{"formula": "BaGa2GeSe6", "sg": "No. 1", "case": "spin-unpolarized", "measured": "BaGa2GeSe6 (trigonal, R3): density = 5.201 g/cm³ (X-ray density)", "xc": "r²SCAN+rVV10", "volumetric mass density [g cm⁻³]": 5.13, "E_coh per atom [eV per atom]": 3.83}
{"formula": "ZrNI", "sg": "Cmcm", "measured": "ZrNI (FeOCl type, Pmmn): density = 5.31 g/cm³ (X-ray density, X-ray powder diffraction)", "xc": "r²SCAN+D3", "volumetric mass density [g cm⁻³]": 5.55, "E_compound − E_competing phases [meV atom⁻¹]": 32}
{"formula": "BaSe3", "sg": "No. 113", "measured": "density = 5.52 g/cm³ (BaS3 type, X-ray powder diffraction)", "xc": "DFT (PBE)", "volumetric mass density [g cm⁻³]": 5.33, "E_compound − E_competing phases [meV atom⁻¹]": 2, "E_coh per atom [eV per atom]": 3.50}
{"formula": "AuSnF8", "sg": "No. 15", "xc": "r2SCAN meta-GGA", "volumetric mass density [g cm⁻³]": 5.51, "E_compound − E_competing phases [meV atom⁻¹]": 47, "E_coh per atom [eV per atom]": 3.15}
{"formula": "RbFeO2", "sg": "No. 33", "xc": "r2SCAN meta-GGA", "volumetric mass density [g cm⁻³]": 4.20, "E_compound − E_competing phases [meV atom⁻¹]": -121, "E_coh per atom [eV per atom]": 4.56}
{"formula": "Ti4N5", "sg": "C2/m", "xc": "r2SCAN meta-GGA", "volumetric mass density [g cm⁻³]": 4.67, "E_compound − E_competing phases [meV atom⁻¹]": -12, "E_coh per atom [eV per atom]": 6.48, "Fermi-level density of states [per eV per atom]": 0.21}
{"formula": "Sc2OsTl", "sg": "No. 123", "xc": "r2SCAN meta-GGA", "volumetric mass density [g cm⁻³]": 10.19, "E_compound − E_competing phases [meV atom⁻¹]": -46, "E_coh per atom [eV per atom]": 5.06, "Fermi-level density of states [per eV per atom]": 0.31}
{"formula": "Heusler DyPd2In", "xc": "DFT (PBE)", "volumetric mass density [g cm⁻³]": 10.37, "E_compound − E_competing phases [meV atom⁻¹]": -20, "Fermi-level density of states [per eV per atom]": 0.52}
{"formula": "FeVMoO7", "sg": "Cc", "xc": "DFT (PBE)", "volumetric mass density [g cm⁻³]": 1.80, "E_compound − E_competing phases [meV atom⁻¹]": 75, "E_coh per atom [eV per atom]": 5.71}
{"formula": "Mg3NiO4", "sg": "No. 123", "xc": "r²SCAN+U+rVV10", "volumetric mass density [g cm⁻³]": 4.41, "E_compound − E_competing phases [meV atom⁻¹]": 5}
{"formula": "Ac2ThGeSe3", "sg": "No. 9", "xc": "r²SCAN+rVV10", "volumetric mass density [g cm⁻³]": 8.40, "E_compound − E_competing phases [meV atom⁻¹]": 101, "E_coh per atom [eV per atom]": 5.60}
{"formula": "MoKrCl3", "sg": "No. 194", "xc": "r2SCAN meta-GGA", "volumetric mass density [g cm⁻³]": 2.95, "E_compound − E_competing phases [meV atom⁻¹]": 3, "E_coh per atom [eV per atom]": 2.88}
{"formula": "ReFeB", "sg": "Pnma", "case": "no spin", "xc": "r2SCAN meta-GGA", "volumetric mass density [g cm⁻³]": 14.25, "E_coh per atom [eV per atom]": 6.23, "Fermi-level density of states [per eV per atom]": 0.54}
{"formula": "LiCuSc2S4", "sg": "No. 12", "xc": "r2SCAN meta-GGA", "volumetric mass density [g cm⁻³]": 3.47, "E_compound − E_competing phases [meV atom⁻¹]": 68, "E_coh per atom [eV per atom]": 4.86}
{"formula": "SbHCl2", "sg": "No. 11", "xc": "r²SCAN+D4", "volumetric mass density [g cm⁻³]": 3.13, "E_compound − E_competing phases [meV atom⁻¹]": 97}
{"formula": "Cs2HgTe2", "sg": "No. 72", "xc": "DFT (PBE)", "volumetric mass density [g cm⁻³]": 4.49, "E_compound − E_competing phases [meV atom⁻¹]": 48, "E_coh per atom [eV per atom]": 2.05}
{"formula": "LiN3", "sg": "No. 12", "measured": "density = 1.83 g/cm³ (monoclinic)", "xc": "r²SCAN+rVV10", "volumetric mass density [g cm⁻³]": 1.95, "E_compound − E_competing phases [meV atom⁻¹]": 51, "E_coh per atom [eV per atom]": 4.22}
{"formula": "Li2WCl6", "sg": "No. 12", "xc": "r²SCAN+rVV10", "volumetric mass density [g cm⁻³]": 3.42, "E_compound − E_competing phases [meV atom⁻¹]": 138, "E_coh per atom [eV per atom]": 3.59}
{"formula": "GaSi2Te", "sg": "No. 164", "xc": "DFT (PBE)", "volumetric mass density [g cm⁻³]": 3.90, "E_compound − E_competing phases [meV atom⁻¹]": 32, "E_coh per atom [eV per atom]": 3.69}
{"formula": "YCuSn", "sg": "No. 186", "xc": "r2SCAN meta-GGA", "volumetric mass density [g cm⁻³]": 6.98, "E_coh per atom [eV per atom]": 4.43, "Fermi-level density of states [per eV per atom]": 0.12}
{"formula": "CuTaS3", "sg": "No. 62", "xc": "r2SCAN meta-GGA", "volumetric mass density [g cm⁻³]": 5.31, "E_compound − E_competing phases [meV atom⁻¹]": 40, "E_coh per atom [eV per atom]": 5.02}
{"formula": "RaBiO2I", "sg": "No. 63", "xc": "r²SCAN+rVV10", "volumetric mass density [g cm⁻³]": 7.53, "E_compound − E_competing phases [meV atom⁻¹]": -103, "E_coh per atom [eV per atom]": 4.28}
{"formula": "ZrBrCl", "sg": "No. 62", "xc": "DFT (PBE)", "volumetric mass density [g cm⁻³]": 4.05, "E_compound − E_competing phases [meV atom⁻¹]": 15, "E_coh per atom [eV per atom]": 4.50}
{"formula": "FeNbF6", "sg": "No. 2", "xc": "r2SCAN meta-GGA", "volumetric mass density [g cm⁻³]": 3.79, "E_compound − E_competing phases [meV atom⁻¹]": 25, "E_coh per atom [eV per atom]": 4.97}